Simulation summary

C7H7N3O6 [P-1] | r2SCAN+SOC | VB spin splitting: 0.00 meV | VB spin-splitting coefficient α: 0.00 eV Å | CB spin splitting: 0.00 meV | spin-splitting parameter α of the conduction band: 0.00 eV Å
KZnPS4 [P21/m] | r2SCAN+SOC | VB spin splitting: 0.00 meV | VB spin-splitting coefficient α: 0.00 eV Å | CB spin splitting: 0.00 meV | spin-splitting parameter α of the conduction band: 0.00 eV Å
C29H29NO8S2 [P1] | r2SCAN+SOC | VB spin splitting: 0.00 meV | CB spin splitting: 0.00 meV
Cs2HgCl2F2 [I4/mmm] | r2SCAN+SOC | VB spin splitting: 0.00 meV | VB spin-splitting coefficient α: 0.00 eV Å | CB spin splitting: 0.00 meV | spin-splitting parameter α of the conduction band: 0.00 eV Å